1. 4H-SiC in P63mc, carbon on the silicon site next to silicon-site aluminum, 4H polytype, charge -1, C1 symmetry, local vibrational mode: the 2nd highest of 3, in a phonon gap: RPBE at r2SCAN's lattice (remark: its lab check passed, but had no case like this) harmonic vibrational wavenumber 698 cm⁻¹
2. amorphous Ta3N5, reaction Ta-N + H2O → Ta-OH + H-N of one molecule with one Ta-N bond, at one 1.93 Å bond picked for a low transition state and for a low product, with the attacked Ta bonded to 6 N, and the leaving N to 2 Ta at an angle of 145° to the bond, before the molecule comes: r2SCAN+rVV10 (remark: a learned potential made the glass) atoms-in-molecules (AIM) charge on the Ta undergoing attack 2.58 e, Bader effective charge of the departing N atom -1.31 e
3. gaseous InF3(NCMe), name: (acetonitrile)trifluoroindium: ωB97M-V//ωB97X-D3(BJ) energy change of the cation on relaxation from the neutral geometry -1.24 eV, anion ΔE_relax (neutral geometry → loosely bound fragments) -1.91 eV
4. single Ga atom on free-standing ML 1H-MoS2 with an in-plane S divacancy, both vacancies in the top face at adjacent sites, where it lands from above, in a periodic sheet of 79 atoms: r2SCAN+rVV10 top filled electronic level, measured from the vacuum level on the side where the atom sits -5.39 eV, energy of the lowest unoccupied state referenced to the atom-side vacuum level -4.91 eV